Simulation summary

| Formula | Space group | Functional | Transverse acoustic velocity vT in polycrystalline form [km/s] | Elastic Debye temperature θD [K] |
|---|---|---|---|---|
| Ba6Sr2MgCa3 | Imm2 | PET-OMAD-S (machine-learned potential) | 1.229 | 112.2 |
| Mn2WSi | #40 | MACE-MPA-0 (machine-learned potential) | 3.193 | 456.3 |
| Ag2SiSe3 | #14 | r2SCAN meta-GGA | 1.592 | 183.3 |
| CdHg5S4Se2 | P1 | r2SCAN+D3(BJ) | 1.383 | 157.9 |